{"compound": "Ca₃Zn₂Al₄", "space_group": "#12", "method": "r2SCAN", "states at the Fermi level per eV per atom of its element (Ca 3d)": 0.35, "states at the Fermi level per eV per atom of its element (Zn 3d)": 0.007, "states at the Fermi level per eV per atom of its element (Al 3p)": 0.30}
{"compound": "MgIn₆Sn", "space_group": "#123", "method": "r2SCAN", "states at the Fermi level per eV per atom of its element (In 5s)": 0.14, "states at the Fermi level per eV per atom of its element (In 5p)": 0.34, "states at the Fermi level per eV per atom of its element (Sn 5s)": 0.11, "states at the Fermi level per eV per atom of its element (Sn 5p)": 0.52}
{"compound": "Y₃SeO₇", "space_group": "#20", "method": "r2SCAN", "states at the Fermi level per eV per atom of its element (Y 4d)": 0.035, "states at the Fermi level per eV per atom of its element (Se 4p)": 0.066, "states at the Fermi level per eV per atom of its element (O 2p)": 0.15}
{"compound": "CoRuZnSn", "space_group": "#216", "method": "r2SCAN", "states at the Fermi level per eV per atom of its element (Co 3d)": 0.35, "states at the Fermi level per eV per atom of its element (Ru 4d)": 0.39, "states at the Fermi level per eV per atom of its element (Zn 3d)": 0.013, "states at the Fermi level per eV per atom of its element (Sn 5s)": 0.017, "states at the Fermi level per eV per atom of its element (Sn 5p)": 0.16}
{"compound": "CaMg₄Ga₂", "space_group": "#136", "method": "r2SCAN", "states at the Fermi level per eV per atom of its element (Ca 3d)": 0.42, "states at the Fermi level per eV per atom of its element (Ga 4s)": 0.044, "states at the Fermi level per eV per atom of its element (Ga 4p)": 0.84}
{"compound": "V₃CAs", "space_group": "#63", "method": "r2SCAN", "states at the Fermi level per eV per atom of its element (V 3d)": 0.98, "states at the Fermi level per eV per atom of its element (C 2p)": 0.076, "states at the Fermi level per eV per atom of its element (As 4s)": 0.019, "states at the Fermi level per eV per atom of its element (As 4p)": 0.14}
{"compound": "Ca₂Cu₃As₄", "space_group": "#72", "method": "r2SCAN", "states at the Fermi level per eV per atom of its element (Ca 3d)": 0.096, "states at the Fermi level per eV per atom of its element (Cu 3d)": 0.10, "states at the Fermi level per eV per atom of its element (As 4s)": 0.020, "states at the Fermi level per eV per atom of its element (As 4p)": 0.29}
{"compound": "V₁₂Sn₃Sb", "space_group": "#47", "method": "r2SCAN", "states at the Fermi level per eV per atom of its element (V 3d)": 0.72, "states at the Fermi level per eV per atom of its element (Sn 5s)": 0.008, "states at the Fermi level per eV per atom of its element (Sn 5p)": 0.087, "states at the Fermi level per eV per atom of its element (Sb 5s)": 0.006, "states at the Fermi level per eV per atom of its element (Sb 5p)": 0.067}